Simulation summary

Within HSE06, Hf₂CSn [R-3m, No. 166] is found to have a density of states within about 0.4 eV of the Fermi level of 0.370 states/eV per atom.